DFT results

r²SCAN on r²SCAN+rVV10 geometries run on clean β-Si3N4(0001) surface, B atom (bonded to 4 H and B; 1.8 Å above the adsorbate-free surface's top heavy atom) of intact adsorbed B2H6, θ = 0.67 nm⁻² (remark: the surface is metastable, as it has a lower form; at best metastable, as a reacted form is lower) finished: Bader charge on B in the ground state = 1.84 e, net Bader charge of the core-ionized boron atom, core-hole charge included = -0.04 e, core-hole-induced increase in the adsorbate's Bader electron count (overestimates CT) = 0.28
r²SCAN run on (10-16)[1-210] symmetric tilt grain boundary of hcp Zr (remark: this method missed its lab check) finished: EGB = 0.725 J/m^2, Vxs/A = 0.10 angstrom
r²SCAN on HSE06 geometries run on Si2N2O (space group Cmc21), C on N's site next to C on N's site, charge -1, spin 1/2, about C1 symmetry, nucleus: C with 3 Si at 1.78 to 1.80 Å, part of the defect and with the most spin finished: net unpaired spin inside the atomic Voronoi polyhedron = 0.629 electrons
r²SCAN with semicore states run on amorphous Ga2O3, Ga atom (bonded to 5 O at 1.85 to 2.10 Å) (the lower in coupling of 2 such), defect-free, quenched sample 7 (remark: such values missed their lab check; a learned potential made the glass) finished: gallium-71 quadrupolar coupling C_Q = -17.3 MHz
DD-PBE0 on HSE06 geometries run on h-BN (space group P63/mmc), Be on B's site next to C on N's site, at the measured lattice, charge 0, spin 1, about C2v symmetry (remark: the ground state is unsure) finished: integrated spin density summed over all B sites = 0.15 electrons, integrated spin density summed over all Be sites = 0.18 electrons, integrated spin density summed over all C sites = 1.26 electrons, integrated spin density summed over all N sites = 0.40 electrons
rev-vdW-DF2 run on reaction Mo(CH2CHCH2)Cp(CO)2* → Mo(CH2CHCH2)(CO)2* + (Cp)* on Mo(321) precovered with 6.6 CO per nm², slab cell with a surface area of 1.67 nm² (remark: this method missed its lab check on clean surfaces' barriers; an adsorbate's ring lies on the surface, and has nearly left its metal; the barrier may be far too high, as the path may not begin at the reactant's lowest pose; the path may rise further; only an estimate, as no saddle converged) finished: intrinsic activation energy of the surface step, from the adsorbed reactant = 3.06 eV
r²SCAN+rVV10//rev-vdW-DF2 run on decomposition of surface-bound HCOOH to surface-bound COOH and H on Ir(211) with 9.1 coadsorbed CO per nm², slab cell with a surface area of 1.09 nm² (remark: the same calculation in rev-vdW-DF2 missed its lab check on clean surfaces' barriers) finished: intrinsic activation energy of the surface step, from the adsorbed reactant = 0.74 eV, reverse barrier height, Eb,rev, from products at infinite separation on the surface = 1.29 eV
HSE06 on r²SCAN+rVV10 geometries run on Pca2₁ Hf0.5Zr0.5O2 with 12.5% Y on cation sites and 6.25% F on anion sites, zero stress, one Hf14Zr14Y4O60F4 special quasirandom structure (SQS) (remark: not checked against measurements) finished: calculated energy gap (counting any defect levels) = 5.72 eV